First-principles data

Sr-Y-Zn compound SrY2Zn6 (P6/mmm) by DFT-r2SCAN => imaginary part of the interband dielectric function at 0.5 eV 73, imaginary part of the interband dielectric function at 0.75 eV 39, imaginary part of the interband dielectric function at 1 eV 27, imaginary part of the interband dielectric function at 1.25 eV 23, imaginary part of the interband dielectric function at 1.5 eV 14, imaginary part of the interband dielectric function at 2 eV 7.7
Sc-Mg-In compound ScMgIn (P63/mmc) by DFT-r2SCAN => imaginary part of the interband dielectric function at 0.5 eV 27, imaginary part of the interband dielectric function at 0.75 eV 24, imaginary part of the interband dielectric function at 1 eV 29, imaginary part of the interband dielectric function at 1.25 eV 35, imaginary part of the interband dielectric function at 1.5 eV 31, imaginary part of the interband dielectric function at 2 eV 22
Sr2PdCuSb2 (P-6m2) by r2SCAN+rVV10 => imaginary part of the interband dielectric function at 3 eV 8.2, imaginary part of the interband dielectric function at 5 eV 6.2
Th-Pb compound Th5Pb4 (P63/mcm) by DFT-r2SCAN => imaginary part of the interband dielectric function at 3 eV 15, imaginary part of the interband dielectric function at 5 eV 11
Zn-Ga-Al compound ZnGaAl (C2/m) by DFT-r2SCAN => imaginary part of the interband dielectric function at 3 eV 11, imaginary part of the interband dielectric function at 5 eV 1.9
BaMg3Au (P21/m) by DFT-r2SCAN => imaginary part of the interband dielectric function at 0.5 eV 94, imaginary part of the interband dielectric function at 0.75 eV 59, imaginary part of the interband dielectric function at 1 eV 39, imaginary part of the interband dielectric function at 1.25 eV 30, imaginary part of the interband dielectric function at 1.5 eV 23, imaginary part of the interband dielectric function at 2 eV 14
Ba2Pd8As (barium palladium arsenide) (Amm2) by DFT-r2SCAN => imaginary part of the interband dielectric function at 3 eV 10, imaginary part of the interband dielectric function at 5 eV 4.8
CaLa2N (calcium lanthanum nitride) (R3m) by r2SCAN+rVV10 => imaginary part of the interband dielectric function at 0.5 eV 50, imaginary part of the interband dielectric function at 0.75 eV 40, imaginary part of the interband dielectric function at 1 eV 35, imaginary part of the interband dielectric function at 1.25 eV 22, imaginary part of the interband dielectric function at 1.5 eV 16, imaginary part of the interband dielectric function at 2 eV 7.6
In-Ga-Sn compound In6GaSn (P-1) by DFT-r2SCAN => imaginary part of the interband dielectric function at 3 eV 6.2, imaginary part of the interband dielectric function at 5 eV 1.2
Zn-Al compound ZnAl2 (P-3m1) by DFT-r2SCAN => imaginary part of the interband dielectric function at 3 eV 8.8, imaginary part of the interband dielectric function at 5 eV 1.5
TiVMoRh (P4mm) by DFT-r2SCAN => imaginary part of the interband dielectric function at 3 eV 22, imaginary part of the interband dielectric function at 5 eV 12
Y4RhSe3 (yttrium rhodium selenide) (Cmmm) by DFT-r2SCAN => imaginary part of the interband dielectric function at 0.5 eV 46, imaginary part of the interband dielectric function at 0.75 eV 23, imaginary part of the interband dielectric function at 1 eV 9.3, imaginary part of the interband dielectric function at 1.25 eV 5.3, imaginary part of the interband dielectric function at 1.5 eV 3.8, imaginary part of the interband dielectric function at 2 eV 3.6